*SiHCl3 → *SiHCl2 + *Cl over Mo(321) by RPBE//rev-vdW-DF2 (remark: it probably has a faster way to split; the saddle is mainly another motion than the bond's breaking; further bonds break past the saddle) -> transition-state energy relative to the adsorbed reactant 0.42 eV, saddle-point energy with respect to the gaseous reactant 0.49 eV
*CCHCHCHCHC → *CCHCHCCHC + *H over Ru(10-11) by rev-vdW-DF2 (remark: this method missed its lab check) -> transition-state energy relative to the adsorbed reactant 0.25 eV